First-principles data

DFT-r2SCAN predicts that a Bi atom occupying a Se lattice site (BiSe) (site 1 of 3) in Mg2Cd3Se5 [I-4m2, no. 119] (substitution level 1/25) has a substitution energy of 3.00 eV.
SevenNet-0+D3(BJ) (machine-learned potential) predicts that Ag substituting for Sn in chalcopyrite ZnSnP2 [I-42d] (1 in 8) has a substitution energy of 2.50 eV.
r2SCAN+SOC gives Au substituting for Ir (site 1 of 3) in La2Ir4NiGe3 [P-4m2] (1 in 12) (remark: doubtful: it includes the strain energy of another functional's geometry) a substitution energy of 1.03 eV.
DFT-HSE06 predicts that an Y atom occupying a Sc lattice site (YSc) (11-fold site) in Sc6RuTe2 [P31m, no. 157] (substitution level 1/18) (remark: doubtful: the cells may differ in a second way, such as a distortion that only some of them made, so their differences needn't come from the stated change) has a substitution energy of -0.45 eV.